Relaxed structures from a DFT study of the reaction O-Y(C5H5)2* + H2O → O-Y(C5H5)(OH)* + CpH (co-reactant's ligand exchange; following O-H* + YCp3 → O-Y(C5H5)2* + CpH; the grafted Y is bonded to one O and one OH of the surface) on hydroxylated bixbyite Y2O3(111), with 3.1 bridging OH per nm²

They can include metastable forms and reference structures, such as a clean host or a free molecule. Learned potentials proposed many of the starting structures, and made any amorphous part.

A slab (C10H23O79Y49), relaxed in r2SCAN+rVV10 with the first 49 atoms held:
161
Lattice="14.9658 0 0 -7.4829 12.9608 0 0 0 27.5" pbc="T T F"
H -1.825 3.313 6.002
H 5.525 9.718 6.001
H -3.696 12.884 6
H 0.259 6.599 6.153
H -1.896 9.438 6.152
H 1.63 9.884 6.155
O -1.912 3.443 6.949
O 5.454 9.577 6.948
O -3.539 12.894 6.947
O 0.044 6.606 7.089
O -1.782 9.615 7.089
O 1.737 9.692 7.09
O 3.625 6.319 7.573
O -3.821 6.657 7.573
O 0.195 12.936 7.573
O 10.947 0.073 7.771
O 9.253 3.141 7.771
O 2.074 3.438 7.77
O 5.58 3.372 7.772
O 7.615 6.438 7.772
O 9.425 9.44 7.77
Y -1.958 5.545 8.085
Y 3.656 8.487 8.086
Y -1.699 11.879 8.085
Y 3.739 2.058 8.239
Y 7.326 2.067 8.162
Y 11.31 2.204 8.24
Y 9.509 5.306 8.162
Y 5.612 5.577 8.162
Y 7.398 8.688 8.24
Y 1.765 5.472 8.426
Y -0.001 8.637 8.361
Y -3.624 8.691 8.426
Y 1.857 11.748 8.427
Y 0.221 2.395 8.503
Y -5.519 11.567 8.505
Y 5.295 11.95 8.504
O 1.839 0.818 8.775
O 13.335 1.179 8.775
O 7.274 10.954 8.776
O 5.481 0.798 9.087
O 11.531 4.343 9.086
O -0.263 4.528 9.118
O 5.435 7.81 9.087
O 3.69 10.464 9.118
O -3.429 10.92 9.118
O -1.657 7.545 9.301
O 1.773 7.75 9.302
O -0.12 10.617 9.302
O 7.565 2.313 10.312
O 5.677 5.231 10.317
O 9.165 5.381 10.303
O 11.031 1.926 10.484
O 3.636 2.453 10.493
O 7.776 8.589 10.472
O -4.05 8.611 10.624
O 1.989 12.146 10.645
O 0.238 2.152 10.74
O 2.047 5.155 10.659
O -5.736 11.678 10.727
O 5.501 12.08 10.733
Y 2.102 0.93 11.097
Y 13.097 1.341 11.125
Y 7.25 10.674 11.123
Y 5.614 1.346 11.189
Y 11.005 4.185 11.197
Y 5.844 7.426 11.179
Y 0.009 4.316 11.334
Y -3.739 10.79 11.309
Y 3.734 10.797 11.325
Y 7.476 4.317 11.361
Y 9.13 1.216 11.49
Y 3.96 4.445 11.544
Y 1.883 7.287 11.542
Y 9.335 7.29 11.463
Y -2.133 7.704 11.5
Y 0.227 10.934 11.538
O -0.24 6.508 11.868
O 1.976 9.502 11.927
O -1.749 9.914 11.89
O 4.031 0.009 11.982
O 12.959 3.466 12.02
O 5.489 9.46 12.009
O 7.184 0.061 12.191
O 11.302 6.2 12.152
O 3.955 6.712 12.178
O 5.762 3.236 12.411
O 9.271 3.393 12.39
O 7.39 6.332 12.376
O 1.649 1.054 13.33
O 13.172 0.856 13.356
O 7.602 11.005 13.361
O -4.036 10.636 13.504
O 3.758 11.143 13.523
O 9.527 0.836 13.589
O 0.323 4.197 13.591
O 9.462 7.846 13.553
O 3.392 4.331 13.705
O -1.885 7.827 13.805
O 0.196 10.636 13.849
O 1.641 7.407 13.915
Y -0.304 6.311 14.056
Y -1.978 10.017 14.139
Y 2.18 9.665 14.163
Y 5.641 9.892 14.213
Y -3.851 12.861 14.186
Y -1.721 3.13 14.266
Y 14.942 0.037 14.375
Y 3.772 6.496 14.416
Y -3.773 6.587 14.395
Y 0.084 12.905 14.427
Y 1.912 2.923 14.526
Y 9.358 3.055 14.544
Y 7.666 6.587 14.528
Y 9.171 9.736 14.549
Y 11.312 0.152 14.573
Y 5.456 3.33 14.56
O -2.115 5.206 14.759
O 7.349 2.191 14.931
O 9.395 5.268 14.916
O 5.763 5.505 14.894
O 4.024 8.617 14.889
O -1.94 12.129 14.875
O 3.857 1.908 15.065
O 11.351 2.32 15.109
O 7.281 8.681 15.08
O -5.639 11.951 15.5
O -0.09 2.024 15.566
O 5.704 11.891 15.576
O -3.915 8.712 15.675
O 2.018 11.959 15.692
H -5.496 12.101 16.437
O 2.691 5.801 16.468
H 5.754 11.723 16.521
H -3.772 8.691 16.625
H 1.948 11.831 16.641
H -0.245 5.616 16.676
H 2.526 4.839 16.75
H 2.965 2.78 16.867
O 2.166 3.33 16.867
H 12.453 4.195 16.913
H 2.751 6.336 17.263
H 7.699 12.122 17.325
C -0.557 5.052 17.541
Y 0.228 2.494 17.677
C -1.745 4.297 17.666
H 2.646 0.251 17.897
C -7.035 12.803 18.129
C 1.715 0.392 18.432
C 0.155 4.97 18.759
C -1.756 3.737 18.965
H 1.103 5.438 18.983
C 14.493 0.301 19.099
H 13.445 0.042 19.155
H 12.427 3.115 19.377
C 1.575 1.178 19.602
C -0.592 4.168 19.642
C 0.231 1.106 20.018
H 2.367 1.724 20.094
H -0.317 3.928 20.658
H -0.192 1.589 20.884

A slab (C10H23O79Y49), relaxed in r2SCAN+rVV10 with the first 49 atoms held:
161
Lattice="14.9658 0 0 -7.4829 12.9608 0 0 0 27.5" pbc="T T F"
H -1.825 3.313 6.002
H 5.525 9.718 6.001
H -3.696 12.884 6
H 0.259 6.599 6.153
H -1.896 9.438 6.152
H 1.63 9.884 6.155
O -1.912 3.443 6.949
O 5.454 9.577 6.948
O -3.539 12.894 6.947
O 0.044 6.606 7.089
O -1.782 9.615 7.089
O 1.737 9.692 7.09
O 3.625 6.319 7.573
O -3.821 6.657 7.573
O 0.195 12.936 7.573
O 10.947 0.073 7.771
O 9.253 3.141 7.771
O 2.074 3.438 7.77
O 5.58 3.372 7.772
O 7.615 6.438 7.772
O 9.425 9.44 7.77
Y -1.958 5.545 8.085
Y 3.656 8.487 8.086
Y -1.699 11.879 8.085
Y 3.739 2.058 8.239
Y 7.326 2.067 8.162
Y 11.31 2.204 8.24
Y 9.509 5.306 8.162
Y 5.612 5.577 8.162
Y 7.398 8.688 8.24
Y 1.765 5.472 8.426
Y -0.001 8.637 8.361
Y -3.624 8.691 8.426
Y 1.857 11.748 8.427
Y 0.221 2.395 8.503
Y -5.519 11.567 8.505
Y 5.295 11.95 8.504
O 1.839 0.818 8.775
O 13.335 1.179 8.775
O 7.274 10.954 8.776
O 5.481 0.798 9.087
O 11.531 4.343 9.086
O -0.263 4.528 9.118
O 5.435 7.81 9.087
O 3.69 10.464 9.118
O -3.429 10.92 9.118
O -1.657 7.545 9.301
O 1.773 7.75 9.302
O -0.12 10.617 9.302
O 7.563 2.309 10.313
O 5.678 5.23 10.314
O 9.162 5.38 10.303
O 11.03 1.921 10.483
O 3.636 2.452 10.491
O 7.783 8.589 10.47
O -4.048 8.608 10.626
O 1.99 12.136 10.647
O 0.237 2.158 10.738
O 2.049 5.16 10.66
O -5.735 11.68 10.726
O 5.5 12.077 10.733
Y 2.096 0.933 11.104
Y 13.1 1.341 11.126
Y 7.254 10.679 11.124
Y 5.613 1.34 11.19
Y 11.004 4.18 11.198
Y 5.87 7.434 11.165
Y 0.002 4.326 11.343
Y -3.738 10.788 11.31
Y 3.736 10.789 11.322
Y 7.476 4.313 11.359
Y 9.129 1.207 11.487
Y 3.961 4.433 11.526
Y 1.864 7.286 11.541
Y 9.344 7.287 11.467
Y -2.128 7.695 11.51
Y 0.226 10.925 11.541
O -0.226 6.524 11.882
O 1.978 9.494 11.944
O -1.75 9.908 11.896
O 4.027 0.009 11.98
O 12.955 3.463 12.019
O 5.499 9.458 12.008
O 3.975 6.726 12.149
O 7.18 0.052 12.186
O 11.299 6.193 12.156
O 5.757 3.237 12.41
O 9.266 3.384 12.384
O 7.385 6.326 12.383
O 1.649 1.069 13.333
O 13.178 0.854 13.358
O 7.607 11.012 13.359
O -4.04 10.638 13.504
O 3.769 11.144 13.516
O 9.517 0.817 13.585
O 0.303 4.188 13.585
O 9.458 7.84 13.557
O 3.396 4.376 13.7
O -1.908 7.82 13.815
O 0.194 10.627 13.851
O 1.705 7.384 13.964
Y -0.348 6.285 14.125
Y -1.982 10.014 14.144
Y 2.197 9.691 14.18
Y 5.662 9.914 14.211
Y -3.865 12.871 14.18
Y -1.72 3.114 14.267
Y 3.854 6.531 14.3
Y -0.007 0.052 14.385
Y -3.786 6.581 14.409
Y 0.078 12.895 14.422
Y 9.344 3.049 14.533
Y 7.672 6.59 14.533
Y 11.314 0.147 14.568
Y 1.915 2.974 14.559
Y 5.455 3.323 14.56
Y 9.173 9.738 14.553
O -2.144 5.18 14.773
O 7.338 2.18 14.921
O 9.381 5.258 14.91
O 5.759 5.507 14.92
O 4.05 8.625 14.873
O -1.95 12.135 14.859
O 3.84 1.935 15.031
O 11.33 2.307 15.068
O 7.28 8.683 15.076
O -5.657 11.939 15.515
O -0.071 2.027 15.579
O 5.718 11.905 15.585
H 1.398 6.965 15.701
O -3.943 8.706 15.685
O 2.031 11.915 15.674
O 0.737 6.543 16.299
H -5.48 12.077 16.45
H 5.79 11.73 16.527
H 1.108 5.66 16.564
H -3.794 8.709 16.634
H 1.962 11.786 16.624
O 1.711 4.048 16.67
H 12.032 3.437 16.825
H 2.862 0.842 17.065
H -1.315 5.548 17.149
H 2.527 4.06 17.18
Y 0.186 2.639 17.674
C 12.67 3.635 17.676
H -6.857 12.367 17.801
C 2.248 0.954 17.948
C -1.449 4.748 17.858
C 1.087 0.232 18.326
C 12.765 2.826 18.836
C 2.481 1.93 18.941
H 12.217 1.911 19.019
H 3.312 2.623 18.958
C -0.836 4.634 19.13
C 0.615 0.767 19.546
H -0.141 5.339 19.566
C -1.317 3.456 19.74
C 1.478 1.817 19.924
H 14.714 0.428 20.094
H -1.047 3.092 20.72
H 1.389 2.425 20.812

A slab (C10H23O79Y49), relaxed in r2SCAN+rVV10 with the first 49 atoms held:
161
Lattice="14.9658 0 0 -7.4829 12.9608 0 0 0 27.5" pbc="T T F"
H -1.825 3.313 6.002
H 5.525 9.718 6.001
H -3.696 12.884 6
H 0.259 6.599 6.153
H -1.896 9.438 6.152
H 1.63 9.884 6.155
O -1.912 3.443 6.949
O 5.454 9.577 6.948
O -3.539 12.894 6.947
O 0.044 6.606 7.089
O -1.782 9.615 7.089
O 1.737 9.692 7.09
O 3.625 6.319 7.573
O -3.821 6.657 7.573
O 0.195 12.936 7.573
O 10.947 0.073 7.771
O 9.253 3.141 7.771
O 2.074 3.438 7.77
O 5.58 3.372 7.772
O 7.615 6.438 7.772
O 9.425 9.44 7.77
Y -1.958 5.545 8.085
Y 3.656 8.487 8.086
Y -1.699 11.879 8.085
Y 3.739 2.058 8.239
Y 7.326 2.067 8.162
Y 11.31 2.204 8.24
Y 9.509 5.306 8.162
Y 5.612 5.577 8.162
Y 7.398 8.688 8.24
Y 1.765 5.472 8.426
Y -0.001 8.637 8.361
Y -3.624 8.691 8.426
Y 1.857 11.748 8.427
Y 0.221 2.395 8.503
Y -5.519 11.567 8.505
Y 5.295 11.95 8.504
O 1.839 0.818 8.775
O 13.335 1.179 8.775
O 7.274 10.954 8.776
O 5.481 0.798 9.087
O 11.531 4.343 9.086
O -0.263 4.528 9.118
O 5.435 7.81 9.087
O 3.69 10.464 9.118
O -3.429 10.92 9.118
O -1.657 7.545 9.301
O 1.773 7.75 9.302
O -0.12 10.617 9.302
O 7.571 2.309 10.318
O 5.678 5.231 10.32
O 9.161 5.382 10.305
O 11.024 1.925 10.48
O 3.639 2.453 10.494
O 7.779 8.586 10.474
O -4.049 8.608 10.626
O 0.236 2.152 10.734
O 2.055 5.163 10.654
O -5.736 11.678 10.726
O 1.991 12.139 10.654
O 5.496 12.075 10.731
Y 2.098 0.93 11.111
Y 13.093 1.337 11.113
Y 7.251 10.677 11.129
Y 5.614 1.342 11.193
Y 10.998 4.189 11.19
Y 5.862 7.432 11.173
Y 0.015 4.318 11.323
Y -3.741 10.792 11.311
Y 3.735 10.786 11.327
Y 7.476 4.313 11.367
Y 9.136 1.212 11.502
Y 3.96 4.431 11.541
Y 1.874 7.285 11.533
Y 9.34 7.291 11.473
Y -2.13 7.704 11.506
Y 0.226 10.929 11.547
O -0.228 6.52 11.874
O 1.973 9.487 11.947
O -1.75 9.914 11.895
O 4.033 0.006 11.978
O 12.956 3.471 11.982
O 5.492 9.457 12.01
O 7.196 0.062 12.2
O 11.303 6.2 12.156
O 3.964 6.725 12.171
O 5.761 3.237 12.415
O 9.277 3.392 12.404
O 7.388 6.327 12.387
O 13.136 0.864 13.342
O 1.645 1.047 13.33
O 7.599 11.007 13.359
O 0.309 4.197 13.548
O -4.045 10.637 13.501
O 3.753 11.137 13.524
O 9.551 0.854 13.613
O 9.465 7.841 13.564
O 3.393 4.367 13.707
O -1.879 7.822 13.809
O 0.195 10.633 13.853
O 1.664 7.363 13.977
Y -0.303 6.29 14.069
Y -1.991 10.018 14.149
Y -1.701 3.14 14.198
Y 2.182 9.667 14.186
Y 5.659 9.896 14.226
Y -3.872 12.873 14.186
Y 3.805 6.516 14.336
Y -0.027 0.066 14.384
Y -3.768 6.594 14.403
Y 0.08 12.898 14.431
Y 7.671 6.583 14.539
Y 11.327 0.113 14.583
Y 1.902 2.963 14.592
Y 9.355 3.05 14.557
Y 5.446 3.327 14.568
Y 9.167 9.749 14.553
O -2.122 5.192 14.744
O 7.357 2.199 14.932
O 9.401 5.259 14.926
O 5.748 5.514 14.923
O 4.034 8.615 14.871
O -1.943 12.138 14.858
O 3.849 1.923 15.014
O 7.284 8.671 15.074
O 11.37 2.313 15.221
O -0.14 2.071 15.479
O -5.661 11.95 15.515
O 5.721 11.871 15.551
O -3.895 8.737 15.665
O 2.024 11.918 15.685
H 12.075 1.923 16.487
H 5.738 11.92 16.511
H -5.526 12.085 16.458
O 1.627 3.842 16.644
H -3.756 8.735 16.616
H 1.965 11.788 16.636
H -0.58 5.864 16.866
H 12.108 4.486 17.031
H 2.545 0.897 17.243
O 12.624 1.473 17.26
H 2.304 4.13 17.259
H 7.732 12.384 17.49
Y -0.138 2.687 17.633
C -0.903 5.28 17.715
C -2.107 4.555 17.804
C 1.822 0.917 18.049
H 12.105 1.63 18.055
C 0.623 0.177 18.169
C -0.179 5.106 18.916
C -2.13 3.935 19.079
C 1.9 1.788 19.159
H 0.782 5.541 19.153
C -0.033 0.592 19.352
H 2.706 2.479 19.362
H 12.025 3.346 19.488
H 13.999 0.201 19.729
C -0.953 4.291 19.765
C 0.766 1.574 19.968
H -0.692 3.995 20.769
H 0.551 2.072 20.9

A slab (C10H23O79Y49), relaxed in r2SCAN+rVV10 with the first 49 atoms held:
161
Lattice="14.9658 0 0 -7.4829 12.9608 0 0 0 27.5" pbc="T T F"
H -1.825 3.313 6.002
H 5.525 9.718 6.001
H -3.696 12.884 6
H 0.259 6.599 6.153
H -1.896 9.438 6.152
H 1.63 9.884 6.155
O -1.912 3.443 6.949
O 5.454 9.578 6.948
O -3.539 12.894 6.947
O 0.044 6.606 7.089
O -1.782 9.615 7.089
O 1.737 9.692 7.09
O 3.625 6.319 7.573
O -3.821 6.657 7.573
O 0.195 12.936 7.573
O 10.947 0.073 7.771
O 9.253 3.142 7.771
O 2.074 3.438 7.77
O 5.58 3.372 7.772
O 7.615 6.438 7.772
O 9.425 9.44 7.77
Y -1.958 5.546 8.085
Y 3.656 8.487 8.086
Y -1.699 11.879 8.085
Y 3.739 2.058 8.239
Y 7.326 2.067 8.162
Y 11.31 2.204 8.24
Y 9.509 5.306 8.162
Y 5.612 5.577 8.162
Y 7.398 8.688 8.24
Y 1.765 5.472 8.426
Y -0.001 8.637 8.362
Y -3.624 8.691 8.426
Y 1.857 11.748 8.427
Y 0.221 2.395 8.503
Y -5.519 11.567 8.505
Y 5.295 11.95 8.504
O 1.839 0.818 8.775
O 13.334 1.179 8.775
O 7.274 10.954 8.776
O 5.481 0.798 9.087
O 11.531 4.343 9.086
O -0.264 4.528 9.118
O 5.435 7.81 9.087
O 3.69 10.464 9.118
O -3.429 10.92 9.118
O -1.657 7.545 9.301
O 1.773 7.75 9.302
O -0.12 10.617 9.302
O 7.564 2.313 10.312
O 5.677 5.231 10.316
O 9.164 5.38 10.302
O 11.032 1.925 10.485
O 3.636 2.453 10.493
O 7.776 8.588 10.473
O -4.05 8.611 10.624
O 1.989 12.147 10.645
O 0.239 2.152 10.74
O 2.046 5.155 10.659
O -5.736 11.678 10.726
O 5.501 12.08 10.733
Y 2.102 0.93 11.098
Y 13.098 1.341 11.126
Y 7.25 10.674 11.122
Y 5.613 1.346 11.189
Y 11.006 4.184 11.198
Y 5.845 7.426 11.179
Y 0.008 4.316 11.334
Y -3.739 10.79 11.309
Y 3.734 10.798 11.325
Y 7.475 4.317 11.36
Y 9.13 1.216 11.49
Y 3.96 4.446 11.543
Y 1.883 7.288 11.541
Y 9.336 7.289 11.462
Y -2.134 7.703 11.5
Y 0.227 10.934 11.538
O -0.241 6.507 11.868
O 1.976 9.503 11.927
O -1.749 9.914 11.89
O 4.031 0.01 11.984
O 12.96 3.465 12.022
O 5.489 9.46 12.008
O 7.183 0.061 12.191
O 11.303 6.199 12.152
O 3.956 6.713 12.176
O 5.761 3.236 12.412
O 9.271 3.392 12.39
O 7.389 6.331 12.376
O 1.65 1.051 13.331
O 13.174 0.856 13.359
O 7.601 11.004 13.359
O -4.036 10.636 13.503
O 3.759 11.144 13.523
O 9.527 0.835 13.59
O 0.324 4.197 13.592
O 9.463 7.842 13.552
O 3.392 4.335 13.706
O -1.885 7.828 13.806
O 0.195 10.637 13.849
O 1.643 7.408 13.909
Y -0.302 6.312 14.055
Y -1.978 10.017 14.138
Y 2.18 9.667 14.163
Y 5.642 9.893 14.211
Y -3.853 12.86 14.187
Y -1.718 3.13 14.268
Y -0.022 0.036 14.379
Y 3.771 6.501 14.414
Y -3.772 6.585 14.396
Y 0.083 12.905 14.426
Y 1.914 2.924 14.526
Y 9.357 3.055 14.543
Y 7.665 6.585 14.528
Y 9.17 9.733 14.545
Y 11.313 0.153 14.574
Y 5.454 3.33 14.561
O -2.114 5.206 14.756
O 7.348 2.191 14.931
O 9.395 5.266 14.917
O 5.76 5.505 14.901
O 4.025 8.621 14.888
O -1.942 12.13 14.875
O 3.854 1.91 15.068
O 11.35 2.321 15.108
O 7.279 8.679 15.078
O -5.644 11.939 15.499
O -0.083 2.023 15.571
O 5.708 11.892 15.58
O -3.917 8.712 15.675
O 2.018 11.956 15.69
H -5.498 12.056 16.44
O 2.678 5.881 16.486
H 5.755 11.715 16.524
H -3.773 8.695 16.625
H 1.945 11.826 16.639
H -0.398 5.626 16.708
H 2.502 4.917 16.754
H 2.946 2.872 16.896
O 2.142 3.411 16.85
H 12.382 4.081 16.898
H 2.86 6.38 17.286
H 7.727 12.171 17.383
C -0.679 5.03 17.562
H 2.704 0.359 17.682
Y 0.237 2.516 17.679
C -1.828 4.214 17.66
C -6.93 12.858 18.156
C 1.836 0.473 18.318
C 0.021 4.968 18.788
C -1.829 3.638 18.952
H 0.938 5.487 19.028
C 14.699 0.35 19.216
H 12.38 2.976 19.348
H 13.669 0.071 19.387
C 1.805 1.269 19.488
C -0.698 4.12 19.651
H 2.635 1.836 19.886
C 0.515 1.18 20.044
H -0.43 3.885 20.669
H 0.18 1.663 20.948

A slab (C5H17O79Y49), relaxed in r2SCAN+rVV10 with the first 49 atoms held:
150
Lattice="14.9658 0 0 -7.4829 12.9608 0 0 0 27.5" pbc="T T F"
H -1.825 3.313 6.002
H 5.525 9.718 6.001
H -3.696 12.884 6
H 0.259 6.599 6.153
H -1.896 9.438 6.152
H 1.63 9.884 6.155
O -1.912 3.443 6.949
O 5.454 9.577 6.948
O -3.539 12.894 6.947
O 0.044 6.606 7.089
O -1.782 9.615 7.089
O 1.737 9.692 7.09
O 3.625 6.319 7.573
O -3.821 6.657 7.573
O 0.195 12.936 7.573
O 10.947 0.073 7.771
O 9.253 3.141 7.771
O 2.074 3.438 7.77
O 5.58 3.372 7.772
O 7.615 6.438 7.772
O 9.425 9.44 7.77
Y -1.958 5.545 8.085
Y 3.656 8.487 8.086
Y -1.699 11.879 8.085
Y 3.739 2.058 8.239
Y 7.326 2.067 8.162
Y 11.31 2.204 8.24
Y 9.509 5.306 8.162
Y 5.612 5.577 8.162
Y 7.398 8.688 8.24
Y 1.765 5.472 8.426
Y -0.001 8.637 8.361
Y -3.624 8.691 8.426
Y 1.857 11.748 8.427
Y 0.221 2.395 8.503
Y -5.519 11.567 8.505
Y 5.295 11.95 8.504
O 1.839 0.818 8.775
O 13.335 1.179 8.775
O 7.274 10.954 8.776
O 5.481 0.798 9.087
O 11.531 4.343 9.086
O -0.263 4.528 9.118
O 5.435 7.81 9.087
O 3.69 10.464 9.118
O -3.429 10.92 9.118
O -1.657 7.545 9.301
O 1.773 7.75 9.302
O -0.12 10.617 9.302
O 7.561 2.31 10.314
O 5.695 5.237 10.315
O 9.171 5.396 10.312
O 11.017 1.917 10.476
O 3.636 2.447 10.494
O 7.797 8.588 10.491
O 2.066 5.164 10.645
O -4.045 8.585 10.64
O 1.984 12.135 10.648
O 0.241 2.163 10.738
O -5.732 11.675 10.727
O 5.503 12.077 10.725
Y 2.093 0.93 11.11
Y 13.101 1.334 11.082
Y 7.257 10.685 11.139
Y 5.605 1.337 11.194
Y 10.976 4.173 11.176
Y 5.876 7.437 11.175
Y 0.025 4.361 11.332
Y -3.739 10.781 11.318
Y 3.733 10.795 11.325
Y 7.472 4.313 11.363
Y 9.115 1.197 11.49
Y 3.97 4.439 11.524
Y 1.886 7.296 11.53
Y 9.353 7.284 11.513
Y -2.122 7.67 11.524
Y 0.216 10.912 11.545
O -0.209 6.558 11.849
O -2.012 3.487 11.927
O 1.979 9.508 11.933
O -1.761 9.881 11.916
O 4.022 0.001 11.991
O 5.502 9.467 12.013
O 7.166 0.037 12.185
O 11.317 6.139 12.237
O 3.993 6.721 12.163
O 5.765 3.236 12.408
O 9.257 3.379 12.39
O 7.405 6.331 12.401
O 13.136 0.847 13.316
O 1.628 1.045 13.337
O 7.6 11.041 13.388
O -4.065 10.631 13.515
O 3.759 11.142 13.523
O 9.486 0.807 13.59
O 0.314 4.267 13.557
O 9.513 7.816 13.626
O 3.406 4.364 13.673
O -1.919 7.762 13.839
O 1.723 7.401 13.885
O 0.177 10.603 13.861
Y 13.159 3.073 14.092
Y -0.232 6.365 14.159
Y 2.187 9.664 14.174
Y 5.652 9.919 14.216
Y -2.004 9.986 14.165
Y -3.888 12.868 14.197
Y 3.812 6.516 14.327
Y -0.051 0.119 14.415
Y 0.05 12.877 14.427
Y 1.902 2.978 14.538
Y 9.309 3.033 14.537
Y -3.75 6.546 14.471
Y 11.279 0.139 14.573
Y 5.428 3.324 14.561
Y 7.676 6.578 14.555
Y 9.163 9.75 14.578
O 7.309 2.163 14.93
O 9.41 5.244 14.945
O 5.759 5.507 14.917
O 4.047 8.62 14.877
O -1.973 12.102 14.872
O 3.826 1.922 15.015
O 11.307 2.32 15.029
O -1.945 5.05 15.144
O 7.282 8.677 15.068
O -0.21 2.243 15.42
O 5.691 11.927 15.589
O -5.708 11.994 15.583
O -3.9 8.722 15.702
O 2.006 11.933 15.686
O 0.183 6.313 16.394
H 5.765 11.758 16.532
H -5.55 12.168 16.515
O 1.794 4.022 16.576
H -3.718 8.746 16.646
H 1.94 11.794 16.634
Y -0.47 4.19 16.769
H 1.048 6.498 16.766
H 2.346 3.623 17.253
H 11.59 3.296 17.906
H 13.51 1.48 18.34
C 12.534 3.479 18.399
C -1.416 2.522 18.622
C -1.97 4.724 18.884
H -2.513 5.658 18.855
C -0.324 3.176 19.237
C -0.667 4.539 19.4
H 0.604 2.713 19.545
H -0.047 5.302 19.847

A slab (C5H17O79Y49), relaxed in r2SCAN+rVV10 with the first 49 atoms held:
150
Lattice="14.9658 0 0 -7.4829 12.9608 0 0 0 27.5" pbc="T T F"
H -1.825 3.313 6.002
H 5.525 9.718 6.001
H -3.696 12.884 6
H 0.259 6.599 6.153
H -1.896 9.438 6.152
H 1.63 9.884 6.155
O -1.912 3.443 6.949
O 5.454 9.577 6.948
O -3.539 12.894 6.947
O 0.044 6.606 7.089
O -1.782 9.615 7.089
O 1.737 9.692 7.09
O 3.625 6.319 7.573
O -3.821 6.657 7.573
O 0.195 12.936 7.573
O 10.947 0.073 7.771
O 9.253 3.141 7.771
O 2.074 3.438 7.77
O 5.58 3.372 7.772
O 7.615 6.438 7.772
O 9.425 9.44 7.77
Y -1.958 5.545 8.085
Y 3.656 8.487 8.086
Y -1.699 11.879 8.085
Y 3.739 2.058 8.239
Y 7.326 2.067 8.162
Y 11.31 2.204 8.24
Y 9.509 5.306 8.162
Y 5.612 5.577 8.162
Y 7.398 8.688 8.24
Y 1.765 5.472 8.426
Y -0.001 8.637 8.361
Y -3.624 8.691 8.426
Y 1.857 11.748 8.427
Y 0.221 2.395 8.503
Y -5.519 11.567 8.505
Y 5.295 11.95 8.504
O 1.839 0.818 8.775
O 13.335 1.179 8.775
O 7.274 10.954 8.776
O 5.481 0.798 9.087
O 11.531 4.343 9.086
O -0.263 4.528 9.118
O 5.435 7.81 9.087
O 3.69 10.464 9.118
O -3.429 10.92 9.118
O -1.657 7.545 9.301
O 1.773 7.75 9.302
O -0.12 10.617 9.302
O 7.561 2.31 10.314
O 5.694 5.237 10.315
O 9.171 5.396 10.312
O 11.017 1.917 10.476
O 3.636 2.447 10.494
O 7.797 8.588 10.491
O 2.066 5.165 10.646
O -4.045 8.585 10.64
O 1.984 12.136 10.648
O 0.241 2.163 10.738
O -5.732 11.675 10.727
O 5.503 12.077 10.725
Y 2.093 0.93 11.111
Y 13.101 1.334 11.082
Y 7.257 10.685 11.138
Y 5.605 1.337 11.194
Y 10.976 4.173 11.176
Y 5.876 7.436 11.175
Y 0.026 4.36 11.333
Y -3.739 10.781 11.318
Y 3.733 10.795 11.325
Y 7.471 4.313 11.363
Y 9.115 1.197 11.49
Y 3.969 4.439 11.525
Y 1.886 7.297 11.53
Y 9.353 7.284 11.512
Y -2.122 7.67 11.524
Y 0.216 10.912 11.545
O -0.209 6.558 11.849
O -2.012 3.487 11.926
O 1.979 9.509 11.933
O -1.761 9.881 11.916
O 4.022 0.001 11.991
O 5.502 9.467 12.013
O 7.166 0.037 12.186
O 11.317 6.14 12.236
O 3.993 6.721 12.163
O 5.765 3.236 12.408
O 9.257 3.379 12.39
O 7.405 6.331 12.401
O 13.136 0.846 13.315
O 1.627 1.046 13.338
O 7.6 11.041 13.389
O -4.065 10.631 13.515
O 3.759 11.142 13.522
O 9.486 0.807 13.59
O 0.314 4.266 13.558
O 9.512 7.815 13.626
O 3.404 4.365 13.675
O -1.918 7.762 13.839
O 1.723 7.402 13.885
O 0.177 10.603 13.86
Y 13.159 3.073 14.091
Y -0.232 6.365 14.159
Y 2.187 9.665 14.174
Y 5.652 9.918 14.216
Y -2.004 9.986 14.164
Y -3.888 12.868 14.197
Y 3.811 6.517 14.328
Y -0.051 0.119 14.415
Y 0.05 12.877 14.427
Y 1.901 2.978 14.542
Y 9.309 3.033 14.537
Y -3.751 6.547 14.47
Y 11.28 0.139 14.573
Y 5.428 3.324 14.562
Y 7.676 6.578 14.554
Y 9.163 9.75 14.578
O 7.308 2.162 14.928
O 9.41 5.244 14.942
O 5.759 5.507 14.917
O 4.046 8.621 14.878
O -1.973 12.102 14.871
O 3.825 1.922 15.015
O 11.307 2.319 15.028
O -1.947 5.051 15.141
O 7.282 8.677 15.068
O -0.212 2.243 15.421
O 5.691 11.927 15.589
O -5.708 11.993 15.583
O -3.901 8.721 15.703
O 2.006 11.93 15.685
O 0.184 6.313 16.395
H 5.765 11.757 16.532
H -5.55 12.167 16.515
O 1.787 4.023 16.581
H -3.718 8.744 16.646
H 1.942 11.793 16.634
Y -0.477 4.192 16.77
H 1.046 6.5 16.772
H 2.332 3.629 17.266
H 11.585 3.266 17.866
H 13.525 1.487 18.361
C 12.516 3.47 18.376
C -1.422 2.534 18.628
H -2.573 5.654 18.8
C -2.017 4.729 18.853
C -0.352 3.213 19.253
C -0.72 4.572 19.392
H 0.579 2.77 19.581
H -0.122 5.351 19.842
